[DFT (r2SCAN)] AgBSe₂ (Cc, #9): hole effective mass at 3° from the a axis = 0.50 m_e, hole effective mass at 3° from the normal to the ab plane = 1.1 m_e, hole effective mass along the b axis = 2.0 m_e
[r2SCAN+rVV10] C₈H₉Cl₂NO₄ (P1̄, #2): hole effective mass at 16° from the a axis = 8.0 m_e, hole effective mass mh* at 16° to the [11̄1] axis = 9.6 m_e, hole effective mass mh* at 7° to the [011] axis = 17 m_e
[DFT (r2SCAN)] BaCuAmO₂(BO₃) (P4bm, #100): hole effective mass mh* in the (001) plane = 14 m_e
[r2SCAN+U] KMoO(PO₄)Cl (P4/nmm, #129): hole effective mass mh* in the (001) plane = 4.5 m_e
[DFT (r2SCAN)] BaBeH4 (P42/nmc): hole effective mass mh* in the (001) plane = 0.81 m_e, m*h,∥c = 8.6 m_e
[DFT (r2SCAN)] Nd2SiO4Se (Pbcm): hole effective mass along the b axis = 0.35 m_e, hole effective mass along a = 22 m_e
[r2SCAN+U] CoRuO₄ (P2₁/c, #14): hole effective mass at 13° from the a axis = 2.0 m_e, hole effective mass along the b axis = 2.3 m_e, hole effective mass at 13° from the normal to the ab plane = 6.6 m_e
[r2SCAN+rVV10] Na₃Nd₃ZrSe₈ (R3̄m, #166): hole effective mass mh* in the (001) plane = 0.84 m_e, m*h,∥c = 1.2 m_e
[r2SCAN+rVV10] C₃H₈ClNO₂ (P2₁2₁2₁, #19): m*h,∥c = 4.0 m_e, hole effective mass along a = 16 m_e, hole effective mass along the b axis = 18 m_e
[r2SCAN+rVV10] AgSnAsSe3 (P21/m): hole effective mass at 20° from the a axis = 0.37 m_e, hole effective mass along the b axis = 0.41 m_e, hole effective mass mh* at 15° to the [101] axis = 1.3 m_e
[r2SCAN+rVV10] Na₂BaSiS₄ (I4̄2m, #121): hole effective mass mh* in the (001) plane = 1.4 m_e, m*h,∥c = 1.7 m_e
[r2SCAN+rVV10] Sc₂Te₃ (Fdd2, #43): m*h,∥c = 0.54 m_e, hole effective mass along a = 0.72 m_e, hole effective mass along the b axis = 0.96 m_e
[DFT (r2SCAN)] Sr₂SnIrO₆ (P2₁/c, #14): m*h,∥c = 2.2 m_e, hole effective mass along the b axis = 2.8 m_e, hole effective mass along a* = 39 m_e
[r2SCAN+rVV10] Ba3MnUS6 (R-3c): hole effective mass mh* in the (001) plane = 17 m_e, m*h,∥c = 0.44 m_e
[r2SCAN+rVV10] C₁₆H₁₃IN₂S (P1̄, #2): hole effective mass along a = 5.8 m_e
[DFT (r2SCAN)] KMgP₃O₉ (R3, #146): hole effective mass mh* in the (001) plane = 17 m_e, m*h,∥c = 34 m_e